CrGeSe₃ (No. 11) by r2SCAN+rVV10 → elastic constant C44 6.9 GPa, elastic constant C55 13.0 GPa, elastic constant C66 47.9 GPa, elastic constant C15 0.0 GPa, elastic constant C25 0.4 GPa, elastic constant C35 -0.2 GPa
Mg₅AgIn₄ (No. 123) by r2SCAN → elastic constant C11 67.5 GPa, elastic constant C12 30.5 GPa, elastic constant C13 49.6 GPa, elastic constant C33 54.9 GPa, elastic constant C44 16.2 GPa, elastic constant C66 27.4 GPa
Ag₅S (No. 65) by r2SCAN → elastic constant C11 117 GPa, elastic constant C12 78.2 GPa, elastic constant C13 92.2 GPa, elastic constant C22 116 GPa, elastic constant C23 83.9 GPa, elastic constant C33 114 GPa
TaFeNiIr (No. 47) by r2SCAN → elastic constant C11 312 GPa, elastic constant C12 199 GPa, elastic constant C13 175 GPa, elastic constant C22 361 GPa, elastic constant C23 207 GPa, elastic constant C33 417 GPa
NbVGe4 (C2/m) by r2SCAN → elastic constant C44 156 GPa, elastic constant C55 126 GPa, elastic constant C66 152 GPa, elastic constant C15 -14.4 GPa, elastic constant C25 -16.5 GPa, elastic constant C35 39.6 GPa
Hf₂Zn₃Ga₃ (No. 47) by r2SCAN → elastic constant C11 218 GPa, elastic constant C12 67.0 GPa, elastic constant C13 71.5 GPa, elastic constant C22 213 GPa, elastic constant C23 67.4 GPa, elastic constant C33 222 GPa
ZrBr3 (P63/mcm) by r2SCAN+rVV10 → elastic constant C11 23.9 GPa, elastic constant C12 6.0 GPa, elastic constant C13 5.7 GPa, elastic constant C33 87.7 GPa, elastic constant C44 7.8 GPa
BaIrZn₂Ga (No. 123) by r2SCAN → elastic constant C11 208 GPa, elastic constant C12 11.5 GPa, elastic constant C13 10.6 GPa, elastic constant C33 254 GPa, elastic constant C44 14.1 GPa, elastic constant C66 17.4 GPa
Cr₃Ni₃Rh₂ (No. 71) by r2SCAN → elastic constant C44 143 GPa, elastic constant C55 135 GPa, elastic constant C66 156 GPa
MnGaAl (No. 131) by r2SCAN → elastic constant C11 212 GPa, elastic constant C12 -12.4 GPa, elastic constant C13 40.7 GPa, elastic constant C33 293 GPa, elastic constant C44 70.4 GPa, elastic constant C66 28.3 GPa
CaPd₆Al₄ (No. 187) by r2SCAN → elastic constant C11 197 GPa, elastic constant C12 101 GPa, elastic constant C13 106 GPa, elastic constant C33 183 GPa, elastic constant C44 69.2 GPa
La₆Sb₂AsSe₃ (No. 12) by r2SCAN+rVV10 → elastic constant C46 -11.0 GPa
GaAl₂(PO₄)₃ (No. 5) by r2SCAN → elastic constant C11 67.7 GPa, elastic constant C12 14.5 GPa, elastic constant C13 19.2 GPa, elastic constant C22 68.1 GPa, elastic constant C23 17.7 GPa, elastic constant C33 95.6 GPa
A15 Nb3Al (Pm-3n) by r2SCAN → elastic constant C11 259 GPa, elastic constant C12 122 GPa, elastic constant C44 18.1 GPa
Sr₃Fe₂TeO₉ (No. 164) by r2SCAN+U → elastic constant C11 267 GPa, elastic constant C12 101 GPa, elastic constant C13 84.8 GPa, elastic constant C33 288 GPa, elastic constant C44 70.4 GPa, elastic constant C14 20.2 GPa
ScVTe₂O₈ (No. 14) by r2SCAN+rVV10 → elastic constant C44 38.4 GPa, elastic constant C55 46.6 GPa, elastic constant C66 38.7 GPa, elastic constant C15 -8.8 GPa, elastic constant C25 -9.4 GPa, elastic constant C35 -26.0 GPa
ordered Hg₀.₂₅Cd₀.₇₅S (No. 31) by r2SCAN+rVV10 → elastic constant C11 83.7 GPa, elastic constant C12 55.0 GPa, elastic constant C13 47.8 GPa, elastic constant C22 83.6 GPa, elastic constant C23 47.8 GPa, elastic constant C33 94.4 GPa
PbCuAsS3 (Pmn21) by r2SCAN → elastic constant C44 25.6 GPa, elastic constant C55 21.1 GPa, elastic constant C66 17.2 GPa
Ca₃SnSi₂O₉ (No. 14) by r2SCAN → elastic constant C11 220 GPa, elastic constant C12 81.9 GPa, elastic constant C13 73.0 GPa, elastic constant C22 190 GPa, elastic constant C23 76.8 GPa, elastic constant C33 198 GPa
PtAgAu (No. 12) by r2SCAN → elastic constant C11 248 GPa, elastic constant C12 150 GPa, elastic constant C13 128 GPa, elastic constant C22 202 GPa, elastic constant C23 147 GPa, elastic constant C33 199 GPa
C₄H₁₃Na₅O₁₆P₂ (No. 15) by r2SCAN+rVV10 → elastic constant C11 67.7 GPa, elastic constant C12 17.7 GPa, elastic constant C13 23.6 GPa, elastic constant C22 86.7 GPa, elastic constant C23 25.6 GPa, elastic constant C33 65.9 GPa
Y₄SiAsSe₂ (No. 10) by r2SCAN → elastic constant C44 63.9 GPa, elastic constant C55 63.1 GPa, elastic constant C66 52.4 GPa, elastic constant C15 -16.3 GPa, elastic constant C25 17.0 GPa, elastic constant C35 0.3 GPa
C₁₂H₂₄Br₂FeN₂₄O₆ (No. 2) by r2SCAN+rVV10 → elastic constant C45 2.6 GPa, elastic constant C46 -1.4 GPa, elastic constant C56 -0.4 GPa
Ca₂NiIrO₆ (No. 12) by r2SCAN+U → elastic constant C11 247 GPa, elastic constant C12 94.2 GPa, elastic constant C13 131 GPa, elastic constant C22 243 GPa, elastic constant C23 109 GPa, elastic constant C33 255 GPa